| Formula | Space group | Method | Result |
|---|---|---|---|
| HgTiMoO$_6$ | P3 | DFT (r2SCAN) | calculated E$_g$^dir 2.34 eV; calculated fundamental gap including spin–orbit effects 2.03 eV |
| BaAg$_2$Se$_2$ | P$\bar{3}$m1 | r2SCAN+rVV10 | electric field gradient V$_{zz}$ at Ag 0.67 ×10²¹ V/m²; electric field gradient asymmetry η at the silver nucleus 0.00; electric field gradient V$_{zz}$ at Ba -1.21 ×10²¹ V/m²; electric field gradient asymmetry η at the barium nucleus 0.00; absolute value of the nuclear quadrupole coupling constant of barium 6.91 MHz; highest nuclear quadrupole resonance frequency of barium 3.46 MHz |